With r2SCAN+rVV10, we obtain for rubidium silver mercury bromide (Rb<sub>2</sub>AgHgBr<sub>5</sub>) in Cmc2<sub>1</sub>, #36 a n(Rb 4p) per atom summed over filled states of 6.0, a mean energy of the filled rubidium 4p states measured from the valence band edge of -9.54 eV, a n(Ag 4d) per atom summed over filled states of 9.9, a mean energy of the filled silver 4d states measured from the valence band edge of -1.91 eV, a n(Hg 5d) per atom summed over filled states of 10 and a mean energy of the filled mercury 5d states measured from the valence band edge of -6.26 eV.